DFT results

r2SCAN+rVV10 gives the reaction MoO2Cl2 → MoO2Cl* + Cl* at a full inhibitor layer of butylphosphonic acid (bound by BuPO3H2 → PC4H10O3* + ½ H2; 5.4 per nm²) on clean Cu(111) surface (1.48 nm² cell) (remark: not checked against measurements; includes a rearrangement of the surface; the inhibitors move aside, over an unknown barrier) a reaction energy with the products still adsorbed, referenced to the separated reactants of 0.21 eV.
rev-vdW-DF2//r2SCAN+rVV10 gives the reaction Ru(C6H6)(chd) → Ru(C6H6)* + chd (Ru(C6H6)(chd) = (benzene)(1,3-cyclohexadiene)ruthenium) at a full inhibitor layer of (dimethylamino)trimethylsilane (bound by SiMe3(NMe2) + H* → SiC3H9* + C2H7N; 2.8 per nm²), less one molecule per cell, on amorphous SiO2 with 4.1 OH per nm² (1.45 nm² cell) (remark: not checked against measurements; one patch of a glass that a learned potential made; the slab has a lower form) a reaction energy between isolated reactants and isolated products of 3.14 eV.
RPBE//rev-vdW-DF2 predicts that the reaction Ir(cod)(Cp)* → Ir(cyclo[CCH2CH2CHCHCH2CH2CH])(Cp)* + H* on Ir(211) (cod: 1,5-cyclooctadiene) (remark: this method puts whole depositions too far uphill) has a reaction energy for separately adsorbed reactants and products of -2.40 eV.
rev-vdW-DF2 predicts that *CH2NH → *CH2N + *H on NbSi2(10-12) (Si-terminated) (remark: not checked against measurements; the surface itself rearranges) has a reaction energy for separately adsorbed reactants and products of -0.43 eV.
rev-vdW-DF2 gives the reaction MoO(acac)2(OH)* → MoO2(acac)2* + H* on Mo(110) (acac: acetylacetonate) (remark: this method puts whole depositions too far uphill) a reaction energy for separately adsorbed reactants and products of -0.15 eV.
r2SCAN+rVV10//rev-vdW-DF2 gives the reaction Al(CH3CH(CH2)CH3)I* → Al(CH3CH(CH2)CH3)* + I* on Al/Sc-terminated Al3Sc(111) (remark: this method puts whole depositions too far uphill) a reaction energy for separately adsorbed reactants and products of -0.13 eV.
HSE06-D3(BJ)//r2SCAN+rVV10 gives the etch step (*Si)Ge(OH)3 + H2O(g) → *SiH + Ge(OH)4(g) (H2O breaking the last Ge-Si back bond; once the site has reacted with 2 H2O) on H-terminated Si0.5Ge0.5(100)-(2×1) with one H per dimer atom (at the Ge that starts bonded to O at 1.78, O at 1.79, O at 1.80 and Si at 2.39 Å, whose 2.39 Å bond breaks, 1.22 nm² cell) (remark: not checked against measurements; may include the relief of strain in an etched pit; one random arrangement of the alloy) a ΔE_rxn with reactants and products at infinite separation of 0.27 eV, a reaction energy from separated reactants to adsorbed products of -0.23 eV and a desorption energy of the gas-phase product of 0.50 eV.
rev-vdW-DF2 predicts that the reaction SiI2N(CH3)2* → SiIN(CH3)2* + I* on Si-terminated TaSi2(10-12) (remark: not checked against measurements; the surface itself rearranges) has a reaction energy for separately adsorbed reactants and products of -0.75 eV.
HSE06-D3(BJ)//r2SCAN+rVV10 predicts that the etch step (*Si)GeBr3 + H(g) → *Si• + GeHBr3(g) (H• breaking the last Ge-Si back bond, from the Ge side) on Si(111):H with one H per top Si (1.15 nm² cell) (remark: not checked against measurements; its electronic state is in doubt) has a reaction energy from the separated reactants to the adsorbed products, before desorption of -0.76 eV and a desorption energy (E_des) of the gas-phase product of 0.59 eV.
rev-vdW-DF2 gives CH2C* → CH2* + C* on Al/Rh-terminated RhAl(110) (remark: not checked against measurements) a reaction energy for separately adsorbed reactants and products of 1.48 eV.
r2SCAN+rVV10//rev-vdW-DF2 gives the reaction SiH3CH3* → CH3* + SiH3* on Ru/Si-terminated CsCl-type RuSi(110) (remark: not checked against measurements) a reaction energy for separately adsorbed reactants and products of 0.81 eV.
rev-vdW-DF2 gives the CHC + O → C2 + OH reaction with all species adsorbed on Rh(211) (remark: not checked against measurements) a reaction energy for separately adsorbed reactants and products of 0.28 eV.
optB88-vdW//rev-vdW-DF2 predicts that the reaction RuF5* + Si* → RuF4* + SiF* on Ru(0001) (remark: this method puts whole depositions too far uphill) has a reaction energy for separately adsorbed reactants and products of -1.66 eV.
optB88-vdW//r2SCAN+rVV10 gives the reaction [C6H6N]* + Hf(NMe2)4 → NMe2* + [C6H6N]Hf(NMe2)3 (Hf(NMe2)4 = tetrakis(dimethylamido)hafnium) at a full inhibitor layer of aniline (bound by aniline + OH* → C6H6N* + H2O; 3.6 per nm²), less one molecule per cell, on wurtzite CoO(0001) with 5.7 bridging OH per nm² (a model of cobalt's native oxide) (1.40 nm² cell) (remark: not checked against measurements; this method nearly closes the oxide's gap) a reaction energy between isolated reactants and isolated products of 0.27 eV.
optB88-vdW//rev-vdW-DF2 predicts that the reaction EtCpH* → (EtCp)* + H* on Al/Ir-terminated IrAl(110) (EtCpH: 1-ethylcyclopentadiene) (remark: not checked against measurements) has a reaction energy for separately adsorbed reactants and products of -0.03 eV.
r2SCAN+rVV10 predicts that the reaction [C4H9S]* + MoCp2H2 → H* + [C4H9S]MoH(C5H5)2 (MoCp2H2 = bis(cyclopentadienyl)dihydridomolybdenum) at a full inhibitor layer of butanethiol (bound by BuSH → C4H9S* + ½ H2; 5.6 per nm²), less one molecule per cell, on pristine (100) surface of TiN (1.78 nm² cell) (remark: not checked against measurements; other bonds change too; the reference layer relaxed to a lower form) has a reaction energy with the products still adsorbed, referenced to the separated reactants of 1.05 eV and a reaction energy between isolated reactants and isolated products of 2.19 eV.
RPBE//r2SCAN+rVV10 gives the reaction H* + H* → H2(g) (recombinative desorption) at two bonded surface atoms (Ge-H and Sn-H) on (110) face of germanium capped with hydrogen atoms (1.36 nm² cell) (remark: not checked against measurements; the surface rearranged as it relaxed) a reaction energy ΔEr to the isolated products of 0.38 eV, an E_rxn, adsorbed final state, no desorption of 0.41 eV and an E_des of the gaseous product of -0.03 eV.
ωB97M-V//r2SCAN+rVV10 gives the reaction [C4H9O3P]H* + MoO2Cl2 → [C4H9O3P]MoO2Cl* + HCl at a full inhibitor layer of butylphosphonic acid (bound by BuPO3H2 + OH* → PC4H10O3* + H2O; 3.4 per nm²), less one molecule per cell, on amorphous MoO3 with 4.1 OH per nm² (a model of molybdenum's native oxide) (1.46 nm² cell) (remark: not checked against measurements; a structure isn't fully relaxed; one patch of a glass that a learned potential made; the reference layer relaxed to a lower form) a reaction energy between isolated reactants and isolated products of -0.38 eV.
RPBE//rev-vdW-DF2 gives the reaction HCl* → Cl* + H* on Si-terminated tetragonal MoSi2(112) precovered with 4.8 Si per nm² (1.24 nm² cell) (remark: not checked against measurements; an adsorbed state may be short-lived) a reaction energy for separately adsorbed reactants and products of -1.62 eV.
r2SCAN+rVV10//rev-vdW-DF2 gives *RuO3(OH) → *RuO4 + *H on RuAl(100) (Al-terminated) (remark: this method puts whole depositions too far uphill; the surface itself rearranges) a reaction energy for separately adsorbed reactants and products of 0.68 eV.
RPBE//r2SCAN+rVV10 predicts that the etch step *OH + *OH → *O + H2O(g) (H2O forming from OH and a neighbouring OH; once the site has reacted with 2 HBr) on m-HfO2(001), clean surface (1.06 nm² cell) (remark: not checked against measurements; the initial surface may have a lower form; the surface is metastable, as it has a lower form) has an E_rxn to the isolated products of 1.06 eV.
RPBE//rev-vdW-DF2 predicts that the reaction TiCpCl2* → TiCl2* + (Cp)* on Al-terminated Al3Ti(110) (remark: this method puts whole depositions too far uphill) has a reaction energy for separately adsorbed reactants and products of 0.69 eV.
RPBE//rev-vdW-DF2 predicts that the dissociation of adsorbed SiCl3N(CH3)2 into adsorbed SiCl2N(CH3)2 and Cl on Si/Ti-terminated C54 TiSi2(131) (a < b < c setting) (remark: not checked against measurements) has a reaction energy for separately adsorbed reactants and products of -1.98 eV.
optB88-vdW//rev-vdW-DF2 gives the reaction CH3C* → CH2C* + H* on Si-terminated CoSi2(111) (remark: not checked against measurements) a reaction energy for separately adsorbed reactants and products of 0.06 eV.
r2SCAN+rVV10 predicts that the reaction HfCp(NMe2)3 → C11H22HfN3* + H* (by C-H scission; HfCp(NMe2)3 = (cyclopentadienyl)tris(dimethylamido)hafnium) at a full inhibitor layer of methanesulfonic acid (bound by MeSO3H → CH3SO3* + ½ H2; 6.1 per nm²) on clean W(110) surface (1.48 nm² cell) (remark: not checked against measurements; a product has no bond to the surface, and might desorb; includes a rearrangement of the surface; the inhibitors move aside, over an unknown barrier) has a reaction energy with the products still adsorbed, referenced to the separated reactants of -0.05 eV.
r2SCAN+rVV10//rev-vdW-DF2 predicts that the dissociation of MoO(HCl)(NH)Cl2* into MoO(NH)Cl2* and HCl* on Mo/N-terminated β-Mo2N(001) (remark: this method puts whole depositions too far uphill) has a reaction energy for separately adsorbed reactants and products of -0.06 eV.
ωB97M-V//r2SCAN+rVV10 predicts that the reaction [C5H7O2]* + Mo(cht)(CO)3 → [C5H7O2]Mo(cht)(CO)2* + CO (Mo(cht)(CO)3 = tricarbonyl(cycloheptatriene)molybdenum) at a full inhibitor layer of acetylacetone (enol) (bound by Hacac + NH2* → C5H7O2* + NH3; 3.4 per nm²) on a-Si3N4 with 4.3 NH2/nm² and 4.3 NH/nm² (1.16 nm² cell) (remark: not checked against measurements; its edge-sharing tetrahedra may be unusually reactive; one patch of a glass that a learned potential made; the slab has a lower form) has a reaction energy with the products still adsorbed, referenced to the separated reactants of 0.24 eV and a reaction energy between isolated reactants and isolated products of 0.41 eV.
r2SCAN+rVV10 gives the reaction O-H* + Hf(MeCp)2Me(OMe) → O-Hf(MeCp)2Me* + MeOH (Hf(MeCp)2Me(OMe) = methoxo(methyl)bis(methylcyclopentadienyl)hafnium) on amorphous TiO2 with 4.1 OH/nm² (1.46 nm² cell) (remark: not checked against measurements; one patch of a glass that a learned potential made) a reaction energy with the products still adsorbed, referenced to the separated reactants of -1.44 eV, a reaction energy between isolated reactants and isolated products of -1.13 eV and a product desorption energy of 0.31 eV.
optB88-vdW//rev-vdW-DF2 gives the decomposition of adsorbed Al(N(CH3)2)Cl to adsorbed AlCl and N(CH3)2 on the Al/Co termination of CoAl(110) (remark: this method puts whole depositions too far uphill) a reaction energy for separately adsorbed reactants and products of 0.28 eV.
rev-vdW-DF2 gives AlClI2_ad → AlClI_ad + I_ad on Al-terminated γ-TiAl (110) (remark: this method puts whole depositions too far uphill) a reaction energy for separately adsorbed reactants and products of 0.01 eV.
r2SCAN+rVV10 gives the etch step (*NH)2(*O)Si(OH) + HF(g) → (*NH)(*O)SiF(OH) + *NH2 (HF breaking the Si-N back bond, with a neighbouring group of the surface as the proton's relay) on NH2/OH/NH-terminated a-Si2N2O (1.7, 3.4 and 3.4 groups/nm², respectively) (at the Si that starts bonded to O at 1.62, O at 1.66, N at 1.70 and N at 1.73 Å, whose 1.70 Å bond breaks, 1.18 nm² cell) (remark: not checked against measurements; its edge-sharing tetrahedra may be unusually reactive; one patch of a glass that a learned potential made; one site of one small amorphous model; the surface is metastable, as it has a lower form) a product energy minus the sum of the isolated reactant energies of 0.48 eV.
r2SCAN on r2SCAN+rVV10 geometries gives the reaction Si-O + HF → Si-F + H-O of one molecule with one Si-O bond in methylated silica glass (SiCOH) with equal numbers of methyl groups and Si atoms (simulation cell Si22C22O33H66) (at one 1.63 Å bond picked as typical, with the attacked Si bonded to 3 O and 1 C, and the leaving O to 2 Si at an angle of 133° to the bond) (remark: the same calculation in r2SCAN+rVV10 missed its lab check on reaction energies; the glass is a bond-switching model) a ΔrE relative to the infinitely separated molecule and glass, negative if exoergic of -0.26 eV.